Na5CuO2Te in P4/mmm by PBEsol → me* 0.46 m₀
Li2CdSiSeTe3 in Cm by PBEsol (remark: doubtful) → me* 0.23 m₀